DFT results

1. gas-phase dissociative ionization e⁻ + C6F5 → C6F4 (SMILES Fc1c#cc(F)c(F)c1F) + F⁺ + 2 e⁻, parent molecule: pentafluorophenyl radical: B2GP-PLYP-D3(BJ)//ωB97X-D3(BJ) (remark: not checked against measurements) thermodynamic threshold (T = 0 K) 21.08 eV
2. gas-phase dissociative ionization e⁻ + PdCp(OH) → PdCp⁺ + OH + 2 e⁻: r2SCAN-D4//ωB97X-D3(BJ) (remark: not checked against measurements; a ground state's spin is unsure) thermodynamic threshold (T = 0 K) 9.77 eV
3. the gas-phase dissociative electron attachment e⁻ + Rh(EtCp)(CO)2 → Rh(CO)2⁻ + EtCp: ωB97M-V//ωB97X-D3(BJ) (remark: not checked against measurements) thermodynamic threshold (T = 0 K) 1.92 eV
4. gas-phase dissociative ionization e⁻ + GaH(OEt) → GaH + OEt⁺ (rearranged) + 2 e⁻: B2GP-PLYP-D3(BJ)//ωB97X-D3(BJ) (remark: not checked against measurements) thermodynamic threshold (T = 0 K) 8.70 eV
5. ionizing collision of an electron with a free HfF2Cl molecule producing HfF2 + Cl⁺ + 2e: B2GP-PLYP-D3(BJ)//ωB97X-D3(BJ) (remark: not checked against measurements; the spin-orbit correction may lower a closed shell slightly too much) thermodynamic threshold (T = 0 K) 17.98 eV
6. ionizing collision of an electron with a free GeF2(OH) molecule producing GeF(OH) + F⁺ + 2e: CCSD(T)//ωB97X-D3(BJ) (remark: not checked against measurements) thermodynamic threshold (T = 0 K) 20.27 eV
7. neutral Cl loss channel in DEA to gaseous GeCl2(OH2) leaving GeCl(OH2)⁻ as a loosely bound complex: ωB97M-V//ωB97X-D3(BJ) (remark: not checked against measurements) thermodynamic threshold (T = 0 K) 2.99 eV
8. gas-phase dissociative electron attachment e⁻ + Al(SiMe3)Cl2 → Al(SiMe3)Cl⁻ + Cl: CCSD(T)//ωB97X-D3(BJ) (remark: not checked against measurements) thermodynamic threshold (T = 0 K) 3.41 eV
9. the gas-phase dissociative electron attachment e⁻ + GaF(OH)2 → Ga(OH)2 + F⁻: CCSD(T)//ωB97X-D3(BJ) (remark: not checked against measurements) thermodynamic threshold (T = 0 K) 2.11 eV
10. the gas-phase dissociative electron attachment e⁻ + ZrI → Zr⁻ + I: PBE0-D3(BJ)//ωB97X-D3(BJ) (remark: not checked against measurements; includes a large, rough spin-orbit shift; a ground state's spin is unsure; an atom's spin-orbit lowering may be too small) thermodynamic threshold (T = 0 K) 3.03 eV
11. gas-phase dissociative ionization e⁻ + SnCl4(thf) → SnCl4 + THF⁺ + 2 e⁻, thf: tetrahydrofuran: B2GP-PLYP-D3(BJ)//ωB97X-D3(BJ) (remark: not checked against measurements) thermodynamic threshold (T = 0 K) 9.94 eV
12. ionizing collision of an electron with a free SiClBr3 molecule producing SiClBr2 + Br⁺ + 2e: ωB97M-V//ωB97X-D3(BJ) (remark: not checked against measurements) thermodynamic threshold (T = 0 K) 15.51 eV
13. gas-phase dissociative ionization e⁻ + V(OMe)3 → V(OMe)2⁺ + OCH3 + 2 e⁻: B2GP-PLYP-D3(BJ)//ωB97X-D3(BJ) (remark: not checked against measurements) thermodynamic threshold (T = 0 K) 10.41 eV
14. polar dissociation of an isolated VO2 molecule to VO⁺ and O⁻ by electron impact: ωB97M-V//ωB97X-D3(BJ) (remark: not checked against measurements; unsure, as CCSD(T) disagrees) thermodynamic threshold (T = 0 K) 11.09 eV
15. the gas-phase ion-pair formation e⁻ + NiH(dmap) → NiH⁻ + dmap⁺ (rearranged) + e⁻, dmap: 1-dimethylamino-2-propoxo: r2SCAN-D4//ωB97X-D3(BJ) (remark: not checked against measurements; a ground state's spin is unsure) thermodynamic threshold (T = 0 K) 8.29 eV
16. gas-phase EI fragmentation TiBr4 + e⁻ → [TiBr3]⁺ + Br + 2e⁻: r2SCAN-D4//ωB97X-D3(BJ) (remark: not checked against measurements) thermodynamic threshold (T = 0 K) 11.90 eV